Formula & Space group & Functional & Result \\
\hline
La₂Ir₃Ga & R3̄m, no. 166 & r2SCAN meta-GGA & E_f -0.80 eV atom⁻¹ \\
Cs3W2Co4As6 & I4/mmm & r2SCAN meta-GGA & density 7.09 g/cm³; decomposition energy (negative if stable) 29 meV/atom; cohesive energy per atom 3.94 eV atom⁻¹; N(EF) 0.31 per eV per atom \\